First-principles data

formula  space group  system  theory  remark  result
wz-Al$_{0.67}$Sc$_{0.33}$N:Zn,Ti with 8.33% Zn and 8.33% Ti as percentages of all cation sites  -  stress-free, one quasi-random Al24Sc16Ti4Zn4N48 cell  r2SCAN+rVV10  -  static dielectric constant in the c-plane, strain-clamped 10.41; ε$_{zz}$ (static, z ∥ c) at constant strain 15.93
reaction Al(EtCp)Cl2* → AlCl2* + (EtCp)* on Al/Co-terminated CoAl(110)  -  -  harmonic transition-state theory on r2SCAN+rVV10//rev-vdW-DF2  the same calculation in rev-vdW-DF2 missed its lab check on barriers; the energy of spin polarization is rev-vdW-DF2's; the program warned about an electronic state; the slab's lower magnetic state isn't used  log10 of the forward rate constant in s⁻¹ at 200 °C 6.1; log10 of the forward rate constant in s⁻¹ at 300 °C 7.4; log10 of the forward rate constant in s⁻¹ at 400 °C 8.3; log10(k$_{rev}$/s⁻¹) at 300 °C, per site at unit coverages 9.6; log10 of the fraction of gas-phase collisions with the surface that lead to reaction at 300 °C 0.0
P at the (221)[1$\bar{1}$0] Σ9 STGB of fcc Cu  -  substituting for Cu, 1.3 solute atoms per nm²  LAK + Landauer transport  the same calculation in r2SCAN missed its lab check on pure metals' clean boundaries; may not be converged  added area-specific resistance vs. the undoped boundary 0.088 fΩ m²; resistance–area product (RA) 0.342 fΩ m²; mean reflection coefficient for electrons 28.0 %; area-normalised Landauer conductance, G/A 0.8188 ×10¹⁵ S/m²
ZB InAs  -  Cl interstitial (Cl$_{i}$), in the growth that favours it most, with chemical potentials relative to the elements of -1.71 eV for Cl  r2SCAN+rVV10 with HSE06 band edges  a lower state may be missing; not checked against measurements  ΔE$_f$(q = +1) with the Fermi energy at the VBM 1.84 eV; E$_{form}$ (E$_F$ at midgap) 2.06 eV
atomic carbon at the coherent boundary between (111)-oriented Cu and two-layer h-BN  -  substituting on the most open Cu site, one solute atom per 0.66 nm², matched at 1:1 surface cells, rotated by 0°, BN strained by 0.7% and 0.7%  r2SCAN+rVV10  not checked against measurements; an idealized interface, with no sites tried inside the BN  solute trapping energy relative to an interstitial site in bulk Cu, negative if trapped 0.37 eV
aq. reaction forming TiF(OH)$_2$(OOH) plus Ti(OH)$_3$(NH$_2$) from HF plus Ti(OH)$_2$(OOH)(NHTi(OH)$_3$)  -  undissociated molecules at 1 mol/L in pure water, no explicit solvent  DLPNO-CCSD(T)/CBS//B3LYP-D4 plus ωB97M-V/SMD solvation  checked against only a few measurements; the continuum hydrates HF too weakly  ΔG of reaction (25 °C) -100.4 kJ/mol
B$_4$C  Cm  As-on-C substitution (As$_{C}$), on the 2a site with 6 B neighbours at a mean 1.74 Å  DFT-HSE06  -  r$_{min}$(As–B), charge state q = +1 1.87 Å; off-centre displacement of the As atom at charge +1 0.18 Å; r$_{min}$(As–B), charge state q = -1 1.91 Å; off-centre displacement of the As atom at charge -1 0.29 Å
gaseous AsH2(SiH3)  -  name: (silyl)arsine  r2SCAN-D4//ωB97X-D3(BJ)  not checked against measurements  IE_v 9.69 eV; ionization energy (adiabatic) 8.88 eV
CHCNC* dissociation into CHC* and CN* on Ru(10$\bar{1}$5)  -  -  harmonic transition-state theory on rev-vdW-DF2  this method missed its lab check on barriers  log10 of the forward rate constant in s⁻¹ at 200 °C 7.9; log10 of the forward rate constant in s⁻¹ at 300 °C 9.0; log10 of the forward rate constant in s⁻¹ at 400 °C 9.8; log10(k$_{rev}$/s⁻¹) at 300 °C, per site at unit coverages -7.4
In-Ga-Zn oxide (amorphous, 1:2:1 metal atomic ratio)  -  In atom (bonded to 5 O at 2.15 to 2.18 Å), defect-free, quenched sample 4  LAK on r2SCAN geometries  such values missed their lab check, which had only other elements; a learned potential made the glass  QCC C_Q for In-115 233 MHz
stack of α-In2Se3 (fourfold side down), α-In2Se3 (fourfold side down) and α-In2Se3 (fourfold side up) (bottom to top) in AbBcA BaAcB AcBbA stacking  -  sites lettered from the bottom, anions in capitals  HSE06 on r2SCAN+rVV10 geometries  not checked against measurements  VBM with respect to the top-side vacuum level (at 0.33 of the way from Γ to M) -5.506 eV; layer-resolved VBM weight (layer 1, numbered bottom to top) 0.00 %; layer-resolved VBM weight (layer 2, numbered bottom to top) 50 %; layer-resolved VBM weight (layer 3, numbered bottom to top) 50 %; CBM at Γ vs. vacuum (top surface) -5.347 eV; CBM weight on layer 1 from the bottom 93 %
bare W(110)  -  reaction [C5H4N]* + MoO2Cl2 → Cl* + [C5H4N]MoO2Cl* at a full inhibitor layer of pyridine (bound by pyridine → C5H4N* + ½ H2; 4.7 per nm²), less one molecule per cell,, 1.48 nm² cell  rev-vdW-DF2//r2SCAN+rVV10  not checked against measurements  reaction energy to the adsorbed products, relative to the separated reactants -2.23 eV
Ti$_2$CN  I4$_1$/amd  Mo interstitial (Mo$_{i}$), an ordered alloy  RPBE on r2SCAN geometries  not checked against measurements  impurity formation energy of Mo with μ_Mo = E$_{bulk}$(Mo) 9.23 eV
InGaZnO$_4$ quenched into the amorphous state at 270 K ps⁻¹  -  Zn atom (bonded to 4 O; 3.67 Å from the defect) at an O vacancy holding one H (charge +1; as H on metal; the missing O was bonded to 2 In, 1 Ga and 1 Zn; nearest metals In at 2.0 Å, Zn at 2.2 Å, In at 2.8 Å, Ga at 3.3 Å and Ga at 3.5 Å)  DFT-r2SCAN  such values missed their lab check; a learned potential made the glass; includes a lasting rearrangement of the glass  ⁶⁷Zn C_Q 17.8 MHz; EFG tensor asymmetry 0.83
amorphous-phase In$_2$O$_3$  -  O atom (bonded to 4 In; 3.37 Å from the defect) at an O vacancy (charge +2; the missing O was bonded to 3 In; nearest metals In at 2.2 Å, In at 2.4 Å, In at 2.6 Å, In at 3.2 Å and In at 3.6 Å)  DFT-r2SCAN  such values missed their lab check; a learned potential made the glass  oxygen-17 quadrupolar coupling C_Q -1.65 MHz; EFG tensor asymmetry 0.62
aqueous conversion of [Co(OH)2(H2O)4] (octahedral, quartet) to [Co(OH)2(H2O)2] (tetrahedral, quartet)  -  balanced by liquid water  r2SCAN-D4/SMD//B3LYP-D4 with no outer waters  not checked against measurements  standard-state Gibbs free energy change (25 °C) -11.0 kJ/mol
amorphous In-Ga-Zn oxide (In:Ga:Zn = 5:1:6)  -  O atom (bonded to 2 In and 1 Zn; 3.96 Å from the defect) at interstitial H (charge -1; as a hydroxyl; nearest metals Zn at 2.3 Å, In at 2.6 Å, In at 2.8 Å, Zn at 2.9 Å and In at 2.9 Å)  LAK on r2SCAN geometries  such values missed their lab check; a learned potential made the glass; it may ionize in a larger cell; metals trap two of the electrons, and in HSE06 such forms are almost never as stable as charge +1  oxygen-17 quadrupolar coupling C_Q 2.86 MHz
Y-doped antipolar orthorhombic Pbca Hf$_{0.5}$Zr$_{0.5}$O$_2$ with 18.8% Y on the cation sites and 4.69% charge-compensating O vacancies on the O sites  -  stress-free, one quasi-random Hf13Zr13Y6O61 cell  HSE06 on r2SCAN+rVV10 geometries  not checked against measurements; the polar phase is strongly distorted; a more distorted form of the stress-free polar phase is lower; the antipolar phase is strongly distorted; a more distorted form of the stress-free antipolar phase is lower  ΔE$_{HOMO}$ relative to the polar Pca2_1 phase, aligned at the anions 0.09 eV; conduction band minimum relative to that of the polar Pca21 phase (aligned at the anions) 0.11 eV
gas-phase reaction SbH2(iBu) → SbH + isobutane  -  -  r2SCAN-D4//PBE0-D3(BJ)  not checked against measurements  298 K reaction enthalpy 58.7 kJ/mol
aqueous cleavage of the Si-O bond of Si(OH)2-O in the ring Si(OH)2O(Si(OH)2O)2 (a cluster model of strained SiO2) by acid hydrolysis with H3O⁺  -  3 further explicit waters, etchant at 1 mol/L, associative path  ωB97M-V/SMD//B3LYP-D4  this method missed its lab check; the change with temperature is unreliable; probably too high, as the hydronium must stay beside the bond  overall free-energy barrier ΔG‡ (80 °C, largest climb from the reactants or any earlier minimum) 100.5 kJ/mol; log10 of the pseudo-first-order Eyring rate constant per bond in s⁻¹ at 80 °C and 1 mol/L etchant -2.0; overall free-energy barrier ΔG‡ (160 °C, largest climb from the reactants or any earlier minimum) 118.0 kJ/mol; log10 of the pseudo-first-order Eyring rate constant per bond in s⁻¹ at 160 °C and 1 mol/L etchant -1.3
HfGa  Pbcm  r2SCAN structure, axes c < b < a  DFT-HSE06  -  specific Sharvin conductance, (001) plane 0.331 ×10¹⁵ S/m²; specific Sharvin conductance, (100) plane 0.0930 ×10¹⁵ S/m²; specific Sharvin conductance, (010) plane 0.254 ×10¹⁵ S/m²; specific Sharvin conductance, (110) plane 0.202 ×10¹⁵ S/m²; specific Sharvin conductance, (101) plane 0.293 ×10¹⁵ S/m²; specific Sharvin conductance, (011) plane 0.311 ×10¹⁵ S/m²
CCCCC_ads → CCCC_ads + C$_{ads}$ on Ni$_2$Si(100) (δ phase, Ni surface termination, Miller indices for b < a < c)  -  -  r2SCAN+rVV10//rev-vdW-DF2  not checked against measurements  ΔE$_{rxn}$ (species adsorbed separately) 0.45 eV
α-TeO$_2$  -  Li interstitial (Li$_{i}$)  DD-RSH-CAM  -  r$_{min}$(Li–O), charge state q = +1 1.85 Å
the gas-phase silylation Mo(CH2CHCH2)Cp(CO)2 + Si2H6 → Mo(SiH3)Cp(CO)2 + SiH3CH2CHCH2  -  -  PBE0-D3(BJ)//ωB97X-D3(BJ)  not checked against measurements  H(TS) − H(separated reactants) at 298 K on the singlet (S = 0) surface 177.8 kJ/mol
diamond cubic Si  Fd-3m  In on Si's site next to interstitial C, charge 0, spin 1/2, about Cs symmetry, nucleus: Si with 1 C at 1.80 Å, 3 Si at 2.33 to 2.48 Å and 1 In at 3.02 Å, 1.8 Å from the atom with the most spin  PBEsol on HSE06 geometries  sensitive to the k-mesh; rough, as it's sensitive to the k-mesh; the isotropic part lacks core polarization  Si-29 contact hyperfine constant 8.50 MHz; anisotropic HF interaction constant b for ²⁹Si (defined by A∥ = a + 2b) -0.31 MHz
w-AlN  -  Y-on-Al substitution neighboring the Al vacancy (Y$_{Al}$–V$_{Al}$), net spin 2 μB at charge -1 and 1 μB at charge -2, in a metastable form at charge -1  r2SCAN + one-dimensional multiphonon theory with HSE06 coupling  from an extrapolated curve; other routes probably dominate; such values missed their lab check badly, and real capture can be far faster  hole capture cross section by direct multiphonon emission at 300 K for the defect in charge state -2 9.6e-19 cm²
initially clean bixbyite Y$_2$O$_3$(111) after adsorption of 6.2 HCl/nm²  -  1.94 nm² cell  r2SCAN+rVV10  a rebuilt layer, which a real surface needn't reach  mean QTAIM (Bader) atomic charge of added Cl bonded to 3 Y -0.78 e; average Cl-Y distance for added Cl with 3 bonded Y neighbors 2.842 Å
NbSi$_2$(10$\bar{1}$2)-Si surface carrying an atomic O adlayer  -  1.53 nm² cell  r2SCAN+rVV10//rev-vdW-DF2  not checked against measurements; the surface itself rearranges; may be far too high, as forms that rebuild the surface were set aside  E$_f$ per adsorbate at 18.2 nm⁻² (average, referenced to O$_2$(g)) -3.83 eV; E$_f$ per adsorbate at 20.9 nm⁻² (average, referenced to O$_2$(g)) -3.75 eV
amorphous SiO$_2$ surface at a coverage of 4.1 OH per nm²  -  C atom (in C3H7ClSi; bonded to 2 H, C and Si) of the adsorbed product of the step O-H* + O-Si(nPr)Cl2* → (O)2Si(nPr)Cl* + HCl (earlier: Si(nPr)Cl3 binds at O-H and loses Cl as HCl), coverage 0.69 per nm²  r2SCAN+rVV10  one small patch, and a learned potential made the glass; the surface is metastable, as it has a lower form; the product may have lower forms  C–H bond length 1.10 Å; length of the C–C bond 1.54 Å; C–Si bond length 1.84 Å; vertical position with respect to the top non-H surface atom prior to adsorption 2.1 Å
TiCuGe  Pnma  r2SCAN structure, axes b < a < c  DFT-r2SCAN  -  specific Sharvin conductance, (111) plane 0.363 ×10¹⁵ S/m²
ZrCl  R-3m  r2SCAN structure  r2SCAN+SOC  without dispersion, so weakly bound layers or chains may lie too far apart; the lattice has imaginary phonons at 295 K in one or more functionals  average carrier speed at the Fermi level 2.10 ×10⁵ m/s
an isolated pair of neutral Hg atoms  -  lowest electronic state found, relative to the separate atoms  scalar-relativistic r2SCAN  not checked against measurements  interatomic potential at 0.45 Å 8309.9 eV; interatomic potential at 0.5 Å 5785.2 eV; interatomic potential at 0.6 Å 3047.4 eV; interatomic potential at 0.7 Å 1726.7 eV; interatomic potential at 0.8 Å 1021.1 eV; interatomic potential at 0.9 Å 626.0 eV